First-principles data

1. monoclinic HfO2(001) on amorphous SiO2, interstitial H (charge -1; 0.4 Å into the monoclinic HfO2 from the interface; nearest its centre are H at 0.0 Å, Hf at 1.9 Å and Hf at 2.0 Å) in a stack: PBEsol on HSE06 geometries (remark: atoms' shifts narrowly missed their lab check; one small model of the interface) defect-induced Hf 4f BE shift in the initial-state approximation (one atom, 1.9 Å from the defect center) -0.60 eV, defect-induced Hf 4f BE shift in the initial-state approximation (one atom, 2.0 Å from the defect center) -0.46 eV, initial-state contribution to the defect-induced O 1s binding-energy shift ΔEB of an individual atom 2.3 Å from the defect center (algebraically lower of 2 distinct shifts at that distance) -0.73 eV, defect-induced ΔEB(O 1s) (initial state, one atom 2.3 Å from the defect center, higher of 2 distinct values there) -0.32 eV, defect-induced O 1s BE shift in the initial-state approximation (one atom, 2.4 Å from the defect center) -0.64 eV, initial-state contribution to the defect-induced O 1s binding-energy shift ΔEB of an individual atom 2.5 Å from the defect center (algebraically lower of 2 distinct shifts at that distance) -0.57 eV
2. (001)Si/HfO2 structure, Si dangling bond (backed by two Si and one O) (charge -1; 0.1 Å into the Si from the interface; nearest its centre are Si at 0.0 Å, O at 1.7 Å and Si at 2.4 Å) in a stack: PBEsol on HSE06 geometries (remark: atoms' shifts narrowly missed their lab check; one small model of the interface) defect-induced Hf 4f BE shift in the initial-state approximation (one atom, 4.0 Å from the defect center) -0.07 eV, defect-induced Si 2p BE shift in the initial-state approximation (one atom, 4.0 Å from the defect center) -0.28 eV, defect-induced O 1s BE shift in the initial-state approximation (one atom, 4.0 Å from the defect center) -0.18 eV, defect-induced O 1s BE shift in the initial-state approximation (one atom, 4.1 Å from the defect center) -0.14 eV